Computed values

According to HSE, the (010) facet of Fe$_2$Pd$_6$Au (#69) (slab thickness = 11.4 Å) (remark: doubtful: it includes the strain energy of another functional's geometry) has a surface energy of 1.30 J/m².

According to HISS, the (110) facet of FeBi$_2$F$_8$ (#12) (slab thickness = 11.5 Å) has a CBM depth below vacuum of 2.32 eV.

According to r²SCAN, the (110) facet of La$_2$Fe$_2$P$_2$N (#12) (slab thickness = 3.5 Å) has a surface energy of 1.25 J/m².

At the GGA-PBEsol level, an indium atom occupying a tin lattice site in hexagonal Mn$_3$Sn (#194) (substitution level 1/6) shows a DOS near E$_F$ (about ±0.4 eV) of 1.333 states/eV per atom, a near-E$_F$ spin polarization of 33.67 % and a largest single-site spin moment (m$_{max}$) of 1.649 μB.

At the GGA-PBEsol level, the (100) facet of In$_6$P$_5$As (#5) (slab thickness = 18.8 Å) shows a surface energy of 0.69 J/m².

At the HISS+SOC level, the (010) facet of Al$_3$B$_2$P$_4$As (#8) (slab thickness = 7.1 Å) shows a CBM depth below vacuum of 4.25 eV.

According to SevenNet-l3i5 (machine-learned potential), the neutral platinum vacancy in Fe$_2$PtNi (#139) (vs. pure elements, 32 atoms/cell) has an E$_f$ of 3.22 eV.

According to HSEsol, tetragonal ReRa₂AgS₄O₂ (I4/mmm) has a computed band gap of 0.00 eV.

According to GGA-PBEsol, the (10-11) surface of Ta7Fe6 (R-3m) (4.2 Å film) has a DOS near E$_F$ (about ±0.2 eV) of 1.323 states/eV per atom, a near-E$_F$ spin polarization of -11.23 % and a largest single-site spin moment (m$_{max}$) of 2.310 μB.

At the r²SCAN+SOC level, the (101) facet of CaV$_2$Ga$_4$ (#139) (slab thickness = 12.1 Å) shows a computed band gap of 0.00 eV.

At the HSE level, SrBiO$_2$Br (#11) shows a computed band gap of 4.63 eV.

At the r²SCAN level, the neutral hafnium vacancy in HfMn$_4$Ga (#216) (vs. pure elements, 24 atoms/cell) (remark: doubtful: the cell may not be fully relaxed) shows an E$_f$ of 3.70 eV.

According to HSE, the (111) surface of Tl2ReCl6 (Fm-3m) (16.9 Å film) (remark: not the ground state) has a surface energy of 0.04 J/m².

At the r²SCAN level, the (110) surface of Fe2CoPtB2 (Fmm2) (3.7 Å film) shows a computed band gap of 0.00 eV.

At the HSEsol level, the (110) facet of Mo$_4$Rh$_5$Zn (#123) (slab thickness = 3.9 Å) shows a DOS near E$_F$ (about ±0.2 eV) of 0.749 states/eV per atom.

According to GGA-PBEsol, the (10$\bar{1}$0) facet of CrFe$_3$Sb$_4$ (#164) (slab thickness = 10.2 Å) has a total magnetic moment per atom of 0.88 μB/atom.